[DFT (r2SCAN)] Nb6VS8 (P2/m): density = 5.84 g/cm3, atomisation energy per atom = 5.65 eV atom⁻¹, electronic density of states at the Fermi level N(EF) = 0.328 per eV per atom
[r2SCAN+rVV10] InGeI3 (Pna21): volume per atom = 37 Å3/atom
[DFT (r2SCAN)] Sn2TaO4Cl (P4/mmm): magnetization M = 0.0 μB per atom
[DFT (r2SCAN)] AcPaO4 (I41/a): ΔEf = -3.9 eV atom⁻¹